Compound	System	Method	Longest Co–P bond in the adsorbed species [Å]	Longest F–P bond in the adsorbed species [Å]	Co–H bond length in the adsorbate [Å]
CoH(PF3)4(ads) on (Co,Si)-terminated CoSi(100) (Si precoverage = 14.1 atoms/nm²)	surface cell area 1.56 nm²	rev-vdW-DF2	2.08	1.58	1.52